Computed values

When InGaO₃ II is calculated with the Wannier-Mott model (on r2SCAN's masses and permittivity) (remark: by the Wannier-Mott model), the calculated exciton binding energy included in the optical gap is 0.18 eV.
When MgCd2Se3 (Imm2) is calculated with the Wannier-Mott model (on r2SCAN's masses and permittivity) (remark: by the Wannier-Mott model), the calculated exciton binding energy included in the optical gap is 0.05 eV.